Calculated properties

A Zn atom (bonded to 4 O; to 5 O without the defect; 3.00 Å from the defect) at interstitial H (charge -1; as H on metal; nearest metals Zn at 1.6 Å, In at 1.8 Å, Zn at 3.0 Å, Ga at 3.2 Å and In at 3.3 Å) in amorphous InGaZnO4 (cooled at 270 K/ps) was studied in r2SCAN meta-GGA (remark: not checked against measurements; a learned potential made the glass; usually not the lowest form at this charge; includes a lasting rearrangement of the glass; without the cell's charged background, about 0.2 eV higher per unit of positive charge; with the core hole its sign may differ), where its initial-state Zn 1s binding-energy shift (relative to its element's mean in the defect-free film) equals 0.36 eV and its initial-state Zn 1s binding-energy shift (relative to the same atom without the defect) equals 0.24 eV.